According to hybrid DFT (HSE06), Hf_Si near the o-Hf0.5Zr0.5O2(100)/a-SiO2 interface (distance to interface 2 = 2.1 Å, in a-SiO2, O coordination number 4) (remark: one site in one model; its depth differs with its charge; this method missed its lab check) has a 17O isotropic hyperfine interaction at the main spin-bearing atom, charge state +4 of -41.1 MHz.